Cs2PtF6 (Fm-3m)
functional: r²SCAN
energy of formation: -2.41 eV/atom

tetragonal intermetallic NiRhIr2 (No. 129)
functional: r²SCAN
energy of formation: 0.00 eV/atom